MnHgCl2 (C2/m), +0.8% biaxial strain in the (010) plane; HSE06 (remark: doubtful: it relaxed to a cell whose proportions differ from the given one's by over 8%); net magnetic moment μ 0.00 μB/atom